Computed values

monoclinic Zr2NbC2 (C2/m) by DFT (r2SCAN) => density of states at the Fermi energy 0.47 per eV per atom
Mn2As (Pm) by DFT (r2SCAN) => density of states at the Fermi energy 0.49 per eV per atom
cubic Y12Zn6Sn (Im-3) by DFT (r2SCAN) => density of states at the Fermi energy 0.58 per eV per atom
monoclinic TiV2Se6 (C2/m) by r2SCAN+rVV10 => density of states at the Fermi energy 0.25 per eV per atom
tetragonal YRu2Al2B (P4/mmm) by DFT (r2SCAN) => density of states at the Fermi energy 0.39 per eV per atom
Mg6Si2N (Fm-3m) by DFT (r2SCAN) => density of states at the Fermi energy 0.42 per eV per atom
orthorhombic VRhIr2 (Cmcm) by DFT (r2SCAN) => density of states at the Fermi energy 0.40 per eV per atom
orthorhombic ScPd3Cu2 (Cmmm) by DFT (r2SCAN) => density of states at the Fermi energy 0.38 per eV per atom
hexagonal CaFe3Si2 (P6/mmm) by DFT (r2SCAN) => density of states at the Fermi energy 0.64 per eV per atom
tetragonal Ti2Nb2Co (I4/mmm) by DFT (r2SCAN) => density of states at the Fermi energy 0.88 per eV per atom
tetragonal Y2NiPd3Ge4 (P-4m2) by DFT (r2SCAN) => density of states at the Fermi energy 0.55 per eV per atom
orthorhombic Ba3PdAu (Amm2) by DFT (r2SCAN) => density of states at the Fermi energy 0.72 per eV per atom
rhombohedral Ca3Ag8Sn (R3m) by DFT (r2SCAN) => density of states at the Fermi energy 0.30 per eV per atom
tetragonal SrLa5Zn4 (P4/mmm) by DFT (r2SCAN) => density of states at the Fermi energy 0.81 per eV per atom
BaNiRuAs2 (I-4m2) by DFT (r2SCAN) => density of states at the Fermi energy 0.71 per eV per atom
tetragonal MnFe2Ni9 (P4/mmm) by DFT (r2SCAN) => density of states at the Fermi energy 0.46 per eV per atom